Calculated properties

Sr3Ca5 [R-3m], neutral Ca vacancy (site 1 of 3), 32-atom cell / PBEsol / average DOS within approximately ±0.4 eV of the Fermi level: 1.259 states/eV per atom
Ti3InN2 [P63/mmc, No. 194], neutral H interstitial defect, supercell of 48 atoms / vdW-DF2 / average DOS within approximately ±0.4 eV of the Fermi level: 0.533 states/eV per atom
LaPd2GeSb [Cmme, No. 67] / optB88-vdW / average DOS within approximately ±0.4 eV of the Fermi level: 0.453 states/eV per atom
FrRbO4 [C2/m, No. 12], Cl at the O position (site 1 of 2), 1 out of 16 / r²SCAN / average DOS within approximately ±0.4 eV of the Fermi level: 1.314 states/eV per atom
Ba2Pd4AuSn3 [P-4m2], Si substituting for Sn (5-fold site), 16.7% Si / HSE06 / average DOS within approximately ±0.4 eV of the Fermi level: 0.403 states/eV per atom
Ni4AuAl3 [P4/mmm, No. 123], In at the Al position (site 1 of 3), 1 out of 12 / HSE12s / average DOS within approximately ±0.4 eV of the Fermi level: 0.343 states/eV per atom
Sn3Ge4Si5 [Pm], P substituting for Ge (next to 2 Ge and 2 Si), 1 in 8 / HSE06 / average DOS within approximately ±0.4 eV of the Fermi level: 0.110 states/eV per atom
HfMn2Pt9 [P4/mmm, No. 123], Ag at the Pt position (site 4 of 4), Ag doping level: 11.1% / r²SCAN / average DOS within approximately ±0.4 eV of the Fermi level: 0.544 states/eV per atom / spin polarisation in the vicinity of the Fermi level: 18.95 % / total magnetic moment per cell: 9.211 Bohr magnetons / maximum local spin moment: 4.218 Bohr magnetons
ScAg4 [I4/m, No. 87], Pb at the Ag position, Pb doping level: 4.17% / PBEsol / average DOS within approximately ±0.4 eV of the Fermi level: 0.303 states/eV per atom
Ca5Mg4Y [P4/mmm, No. 123], neutral vacant Ca site (site 3 of 3), supercell of 40 atoms / r²SCAN / average DOS within approximately ±0.4 eV of the Fermi level: 1.018 states/eV per atom
Zr3Ni4Si4 [Immm, No. 71] / PBEsol / average DOS within approximately ±0.4 eV of the Fermi level: 0.415 states/eV per atom
Ba2AgZn7 [P-4m2, No. 115], Au at the Zn position (site 3 of 5), 1 out of 28 / optB88-vdW / average DOS within approximately ±0.4 eV of the Fermi level: 0.588 states/eV per atom
Ti2NbSi6 [C222, No. 21], neutral H interstitial defect, supercell of 36 atoms / r²SCAN / average DOS within approximately ±0.4 eV of the Fermi level: 0.278 states/eV per atom
CsCl-type VRu, Bi at the Ru position, 1 out of 16 / HSE06 / average DOS within approximately ±0.4 eV of the Fermi level: 0.784 states/eV per atom
Ti6NbBi [Amm2, No. 38], Ag at the Bi position, 1 out of 4 / HSE06 / average DOS within approximately ±0.4 eV of the Fermi level: 0.789 states/eV per atom
LaIr2B2N [I4/mmm], Pb substituting for Ir, 1 in 10 / BEEF-vdW / average DOS within approximately ±0.4 eV of the Fermi level: 0.336 states/eV per atom
VIr8 [I4/mmm, No. 139], neutral vacant Ir site (next to 10 Ir and 2 V), supercell of 27 atoms / PBEsol / average DOS within approximately ±0.4 eV of the Fermi level: 0.950 states/eV per atom
BaCaPd10 [Pmmm], neutral Pd vacancy (site 4 of 5), 24-atom cell / PBEsol / average DOS within approximately ±0.4 eV of the Fermi level: 0.877 states/eV per atom
InSnGaTe3 [Fmm2] / LDA / average DOS within approximately ±0.4 eV of the Fermi level: 0.444 states/eV per atom
SrCa2LaIr [P4/mmm, No. 123] / BLYP / average DOS within approximately ±0.4 eV of the Fermi level: 0.702 states/eV per atom
ScPt2Sn [P63/mmc, No. 194], Ga at the Sn position, 1 out of 8 / OFR2 / average DOS within approximately ±0.4 eV of the Fermi level: 0.440 states/eV per atom
Mn2ZnC [P63/mmc, No. 194] / PBEsol / average DOS within approximately ±0.4 eV of the Fermi level: 0.686 states/eV per atom / spin polarisation in the vicinity of the Fermi level: 8.92 % / maximum local spin moment: 1.837 Bohr magnetons
NiAuAgIn2 [P3m1, No. 156], neutral Ag-on-In antisite defect (next to 3 Ag, 3 Au, 3 In and 2 Ni), supercell of 30 atoms / HSE12 / average DOS within approximately ±0.4 eV of the Fermi level: 0.346 states/eV per atom
Pt3Au [R-3m, No. 166], neutral C interstitial defect, supercell of 36 atoms / HSE06 / average DOS within approximately ±0.4 eV of the Fermi level: 0.761 states/eV per atom